{"formula": "SiCl adsorbed on Mo(110) precovered with 14.3 Si per nm²", "case": "1.12 nm² cell", "xc": "r2SCAN+rVV10//rev-vdW-DF2", "remark": "the same calculation in rev-vdW-DF2 missed its lab check on clean surfaces; an adsorbed state may be short-lived", "change in adsorption energy from the clean surface (positive if weaker) [eV]": 1.30}